According to ωB97M-V/SMD//B3LYP-D4 with no outer waters, aqueous [Y(C2HO4)(H2O)6]²⁺ (square antiprismatic, singlet, ligand bound by 2 carboxyl O, protonated at carboxyl O; ligand, in any protonation state: oxalate) has a net atomic charge of yttrium from intrinsic atomic orbitals of 1.50 e, an oxalate group charge from IAO analysis of -0.59 e, an average net charge per water ligand from IAO population analysis of 0.18 e and a most positive H atomic charge (IAO) of 0.445 e.